DFT results

Compound & Space group & System & Method & Remark & Result \\
\hline
HfHgSe$_{2}$ & P3m1 & constrained to the HfHgS$_{2}$ lattice & DFT-PBEsol & - & density of states within about 0.2 eV of the Fermi energy 0.119 states/eV per atom \\
NiAu$_{2}$ & I4/mmm & - & HSEsol & - & density of states within about 0.2 eV of the Fermi energy 0.342 states/eV per atom; mean carrier speed at the Fermi energy 7.888 10⁵ m/s \\
WTlOI4 & C2/m & - & r2SCAN+rVV10 & - & formation energy -1.0 eV atom⁻¹ \\
NaIF$_{2}$ & P6$_{3}$/mmc & - & DFT (LDA) & - & lowest zone-centre optic mode frequency (negative when imaginary) -86.63 1/cm \\
Sr$_{2}$ZnSi$_{3}$ & Cm & - & DFT-PBEsol & - & volume 22 Å³/atom \\
TaRuBi & F$\bar{4}$3m & - & DFT (LDA) & doubtful & electron effective mass m* 0.22 m0 \\
MgAlGaSnAs$_{4}$ & I$\bar{4}$ & at 4 GPa & DFT-HSE06 & - & calculated E$_{g}$ (direct) 1.870 eV \\
L11 PdPt & - & - & DFT-r2SCAN & - & bulk resistivity at room temperature 10 μΩ·cm \\